[DFT-HSE06] AlGa3P2Sb2 (C2), -1% biaxial strain in the (100) plane: calculated smallest direct gap = 1.900 eV
[DFT-HSE06] VTa2NbC4 (P4/mmm), on the lattice of TiTa2NbC4: calculated band gap = 0.0 eV
[HSE06+D3] Hf₂S₄Br₃Cl (P1): highest Γ-point phonon frequency of the simulation cell = 572.7 cm^-1, energy relative to the composition-weighted average of HfS₂Br₂ and HfS₂Cl₂ in their P1̄ forms = 2.209 meV/atom
[DFT-PBEsol] RhPt₂Sn (P4/mmm), -2.4% axial strain in the [110] direction: V/N = 15 Å3/atom
[PET-MAD-S 1.6 (machine-learned potential)] WAgGa (P4/nmm): softest optical mode frequency at q = 0 (negative if unstable) = 62.35 cm^-1
[DFT-PBEsol] A15 V3Sn (Pm-3n), -1.5% uniaxial strain along [110]: DOS within ~0.2 eV of EF = 1.543 states/eV per atom, strain energy Es = -0.068 meV/atom, uniaxial stress (+ tensile, − compressive) = -0.423 GPa
[PET-MAD-S 1.6 (machine-learned potential)] ZnCdHg2S4 (I-4): V/N = 24 Å3/atom
[r2SCAN+D4] Sb₄SeTe₅ (C2/m): V/N = 32 Å3/atom